Simulation summary

r2SCAN+U run on Nb4VO12 (P1, No. 1) finished: largest longitudinal piezoelectric strain coefficient = 25.8 pC/N, largest longitudinal piezoelectric stress coefficient = 3.65 C/m², largest transverse coefficient e31,f of a clamped film = 2.13 C/m², hydrostatic piezoelectric coefficient = 14.5 pC/N, largest piezoelectric shear coefficient = 45.1 pC/N
r2SCAN run on Er3Pt (Pnma), (031) surface finished: surface energy = 1.13 J/m2
r2SCAN run on HfCrSi (Pnma, No. 62) finished: energy of formation = -0.60 eV/atom
r2SCAN run on Hf3Sn (I4/mmm, No. 139) finished: volume = 21.7 Å³/atom
HSE06 run on ThHf2N4 (Pnma, No. 62) finished: energy of formation = -1.73 eV/atom
r2SCAN+U run on RaCu2O3 (Cmmm, No. 65) finished: free path beyond which half of the heat is carried at 300 K by the Boltzmann equation in r2SCAN+U = 22.0 nm, share of the heat-carrying phonons' scattering that is by four-phonon collisions at 300 K by the Boltzmann equation in r2SCAN+U = 8.8 %
r2SCAN+rVV10 run on NaAc3Se4 (Pm-3m) finished: bulk modulus = 62 GPa
r2SCAN run on TaWB2 (Amm2, No. 38) finished: root-mean-square Fermi velocity = 7.13 10⁵ m/s, plasma frequency along a = 6.57 eV, plasma frequency along b = 5.58 eV, plasma frequency along c = 6.85 eV
G0W0@HSE06 with spin-orbit coupling run on Sn6Te5 (C2/m, No. 12) finished: inversion energy by G0W0 (negative if inverted) = 0.41 eV, margin of the class by G0W0 = 0.41 eV
HSE06, with r2SCAN's spin-orbit correction run on InSbSe (Pm, No. 6) finished: theoretical band gap in the photodiode = 1.31 eV
r2SCAN+rVV10 run on CaRu2As2 (I4/mmm, No. 139) finished: bulk modulus = 111 GPa
HSE06 run on Ca3MnO4 (R-3m), temperature: 300 (remark: without scattering by spins) finished: lattice thermal conductivity in its best direction at 300 K by the Boltzmann equation in HSE06 = 6.52 W/(m K), mean lattice thermal conductivity with one isotope of each element at 300 K by the Boltzmann equation in HSE06 = 5.84 W/(m K), lattice thermal conductivity along a at 300 K by the Boltzmann equation in HSE06 = 6.52 W/(m K), lattice thermal conductivity along b at 300 K by the Boltzmann equation in HSE06 = 6.52 W/(m K), lattice thermal conductivity along c at 300 K by the Boltzmann equation in HSE06 = 4.28 W/(m K)